Zn3Ge5Re4O6N10 [Cm], (010) surface / r²SCAN / surface energy: 1.90 J/m^2
Co3Ir [#13] / r²SCAN / K0: 249 GPa
NbSn2 [#70] / r²SCAN / K0: 104 GPa
Sc3S4 (100) [#139] / RPBE / RPBE adsorption energy of CO: -0.45 eV
GdAlTi15Ge15O48 [#146] / r²SCAN+U+rVV10 (remark: the magnetic order is undecided) / largest atom-resolved magnetic moment: 6.84 μB / Js: 0.08 T / energetic preference for ferromagnetism over the lowest-lying alternative ordering: 0.0 meV per magnetic atom
MgRhSi [Pnma], (101) surface / r²SCAN (remark: on (101), nearest to Rh) / r2SCAN E_act for surface dissociation of H2 (gas-phase initial state): 0.19 eV / E_ads(dissociated H2, adjacent fragments, r2SCAN): -0.62 eV
Na2H3IO6 [#146] / HSE / theoretical minimum direct band gap: 5.08 eV
BaLaSe2 (10-14) [#166] / r²SCAN / surface energy: 0.46 J/m^2
Rb2CaInOF5 [I4mm] / r²SCAN / stabilization energy due to electron self-trapping: 0.95 eV / energy of the self-trapped electron level below the conduction band edge: 3.12 eV / self-trapping energy EST of an electron polaron on a metal or metalloid atom: 0.95 eV
Zr2N [#136], face: (1 1 1) / r²SCAN / γ_(111) for the most stable termination: 1.85 J/m^2 / (111) work function for the energetically most favorable termination: 4.05 eV
Sc2Co3Si [P63/mmc], (10-10) surface / r²SCAN / surface energy: 2.04 J/m^2
Er2RhSi3 [Fmmm], (001) surface / r²SCAN+rVV10 / surface energy: 1.98 J/m^2
Sc3Zr2Bi3 [#193] / r²SCAN+rVV10 / K0: 86 GPa
Ag4CdHf2OF12 [#12] / r²SCAN+rVV10 / formation energy: -2.65 eV/atom
Li8Cd4Sn4S15 [#6] / r²SCAN / theoretical minimum direct band gap: 2.41 eV
iron monoxide (111) [#15] / r²SCAN / VBM depth below vacuum: 3.77 eV
Ni4Al5S [#139] / r²SCAN / K0: 47 GPa
TaMoN2 [#62] / r²SCAN / magnetization M: 0.00 μB per atom
KSc3O5 [P-6m2], (0001) surface / r²SCAN / VBM depth below vacuum: 1.57 eV
NH4Cd2F5 [#11] / r²SCAN+rVV10 / magnetization M: 0.00 μB per atom
Sr2GeAs4 [#122] / r²SCAN / density: 4.69 g cm⁻³ / energy above the convex hull of competing phases: 74 meV per atom / E_coh: 3.46 eV/atom
Sr9Bi4O3 [#107] / G0W0 with spin-orbit coupling / theoretical band gap: 1.09 eV
CuHf3V8O24 [#2] / PBE0 / density: 4.78 g cm⁻³ / energy above the convex hull of competing phases: 50 meV per atom
Ta2NbC2Sb [#194] / r²SCAN / formation energy: -0.36 eV/atom